First-principles data

At the rev-vdW-DF2 level, the NH2NH adsorbate on Rh(100) shows a shortest bond from adsorbate N to surface Rh of 2.03 Å, a N-H bond length within the adsorbate of 1.03 Å and a N-N bond length within the adsorbate of 1.46 Å.